DFT results

r2SCAN+U gives vanadium(III) oxyfluoride (VOF) (P2_1/m) a modulus of rigidity of 49 GPa and a Young's modulus E of 129 GPa.